Computed values

Crystal & Space group & System & Theory & Result \\
\hline
Cd2SeTe & P3m1 & +0.75% biaxial strain in the (0001) plane & SevenNet-l3i5 (machine-learned potential) & energy relative to the unstrained structure 0.763 meV/atom; average in-plane stress (tensile positive) 0.488 GPa \\
Co₂ZrSi₂ & I4/mmm & uniaxial ε_[001] = +3%, ε⊥ = 0 & PET-OMAD-S (machine-learned potential) & energy relative to the unstrained structure 11.03 meV/atom; stress along the uniaxial loading direction (positive for tension) 8.577 GPa \\
ordered In₀.₈Ga₀.₂P & Cm & ε_biax = +3% in the (010) plane, all other strains zero & LDA & energy relative to the unstrained structure 21.79 meV/atom; average in-plane stress (tensile positive) 4.660 GPa \\
SnGe₁₃ & Cm & biaxial ε∥ = -1%, (010) plane & GFN1-xTB (tight binding) & energy relative to the unstrained structure 1.834 meV/atom; average in-plane stress (tensile positive) -1.134 GPa \\
beta-tungsten disilicide & - & ε_biax = +2% in the (112̄0) plane, all other strains zero & r²SCAN+rVV10 & energy relative to the unstrained structure 19.48 meV/atom; average in-plane stress (tensile positive) 11.20 GPa \\
VMoN₂ & P3̄m1 & biaxial ε∥ = -1.5%, (0001) plane & CHGNet 0.3.0 (machine-learned potential) & energy relative to the unstrained structure 4.572 meV/atom; average in-plane stress (tensile positive) -5.542 GPa \\
h-BN & P63/mmc & -0.75% biaxial strain in the (0001) plane & GFN1-xTB (tight binding) & energy relative to the unstrained structure 3.572 meV/atom; average in-plane stress (tensile positive) -8.446 GPa \\
Sc₂H₃P₃O₉ & P6₃/m & biaxial ε∥ = +3.6%, (0001) plane & SevenNet-0 (machine-learned potential) & energy relative to the unstrained structure 4.439 meV/atom; average in-plane stress (tensile positive) 1.088 GPa \\
Mn₃Fe₃Ni₄ & P4/mmm & uniaxially strained by +3.6% along [110] & PET-OMat-S (machine-learned potential) & energy relative to the unstrained structure 4.504 meV/atom; stress along the uniaxial loading direction (positive for tension) 3.670 GPa \\
In2Ga2Se3Te & - & sheet, +0.75% biaxial strain in its plane & MACE-MPA-0+D3(BJ) (machine-learned potential) & energy relative to the unstrained structure 0.880 meV/atom; mean in-plane 2D stress (positive = tensile) 0.541 N/m \\
silicon dioxide & I4/mmm & uniaxially strained by -2% along [100] & non-SCC DFTB (tight binding) & energy relative to the unstrained structure 0.484 meV/atom; stress along the uniaxial loading direction (positive for tension) -0.397 GPa \\
zirconium(IV) sulfide & - & isolated sheet, -1% equibiaxial in-plane strain & PBE & energy relative to the unstrained structure 2.712 meV/atom; mean in-plane 2D stress (positive = tensile) -0.942 N/m \\
KSrCO₃F & P6̄m2 & biaxial ε∥ = +3%, (112̄0) plane & PBEsol & energy relative to the unstrained structure 7.385 meV/atom; average in-plane stress (tensile positive) 2.509 GPa \\
tetragonal TaRu & - & biaxial ε∥ = +2%, (001) plane & MACE-MPA-0 (machine-learned potential) & energy relative to the unstrained structure 11.54 meV/atom; average in-plane stress (tensile positive) 4.950 GPa \\
tin(IV) sulfide & - & isolated sheet, +1.5% equibiaxial in-plane strain & PET-MAD-S 1.6 (machine-learned potential) & energy relative to the unstrained structure 5.280 meV/atom; mean in-plane 2D stress (positive = tensile) 1.407 N/m \\
Mg4ZrSnO8 & P2/m & +4.5% biaxial strain in the (001) plane, other dimensions held & rigid-ion Morse (force field) & energy relative to the unstrained structure 32.90 meV/atom; average in-plane stress (tensile positive) 8.306 GPa \\